Formula; Case; Theory; Remark; Harmonic wavenumber [cm-1]
SiO2(101) (α-cristobalite, 4.9 single silanols/nm²); "band of the O-H stretch of OH bonded to Si (the lower in wavenumber of 2 such; one mode per cell) at the reacting site after the step O-SiMe3* + Si2Cl6 → O-Si(SiCl3)Cl2* + SiMe3Cl (earlier: SiMe3(NMe2) binds at O-H and loses NMe2 as HNMe2; SiCl3 = trichlorosilyl), simulation cell of 1.6 nm²"; rev-vdW-DF2; "such values missed their lab check in r2SCAN+rVV10; the product may have lower forms"; 3652